First-principles data

* weberite-type Ag2CrF7Ni: r2SCAN+U ρ_calc 5.31 g/cc, energy above the convex hull of competing phases -1 meV per atom
* Sc7Rh2Te2 (Imm2): r2SCAN+rVV10 ρ_calc 5.37 g/cc, energy above the convex hull of competing phases 11 meV per atom, E_coh 5.10 eV/atom, density of states at the Fermi level 0.73 per eV per atom